Calculated properties

[SCAN0] Ra2SrCd6As6 (P-31m) (remark: doubtful: it includes the strain energy of another functional's geometry): energy of mixing from RaCd2As2 and SrCd2As2 in the P-3m1 structure = 11.49 meV/atom